compound; system; functional; remark; result
a-In2O3; In atom (bonded to 5 O at 2.04 to 2.16 Å), no defects, quench #5; r²SCAN with semicore states; "such values missed their lab check, which had only other elements; a learned potential made the glass"; C_Q(¹¹⁵In) 128 MHz
In-Ga-Zn oxide (amorphous, 2:1:3 metal atomic ratio); "In atom (bonded to 5 O and 1 H; to 6 O without the defect; 2.31 Å from the defect) at an O vacancy holding one H (charge +1; as H on metal; the missing O was bonded to 3 In and 1 Zn; nearest metals In at 2.0 Å, Zn at 2.3 Å, In at 2.4 Å, In at 2.5 Å and Zn at 2.8 Å)"; HSE06 on r²SCAN geometries; "such values missed their lab check, which had only other elements; a learned potential made the glass"; C_Q(¹¹⁵In) 185 MHz
amorphous In-Zn oxide (In:Zn = 2:1); "In atom (bonded to 6 O; 3.62 Å from the defect) at interstitial H (charge -1; as H on metal; nearest metals In at 1.7 Å, Zn at 1.8 Å, In at 2.1 Å, In at 3.3 Å and In at 3.4 Å)"; DFT (r2SCAN); "such values missed their lab check, which had only other elements; a learned potential made the glass; usually not the lowest form at this charge; the sign means little, as η is near 1"; "C_Q(¹¹⁵In) 224 MHz; quadrupolar asymmetry 0.91"
amorphous In-Ga-Zn oxide (In:Ga:Zn = 4:1:1); "In atom (bonded to 5 O; 3.11 Å from the defect) at an O vacancy (charge 0; the missing O was bonded to 3 In; nearest metals In at 1.7 Å, In at 2.1 Å, In at 2.5 Å, In at 3.1 Å and In at 3.1 Å)"; HSE06 on r²SCAN geometries; "such values missed their lab check, which had only other elements; a learned potential made the glass; it may ionize in a larger cell"; C_Q(¹¹⁵In) 314 MHz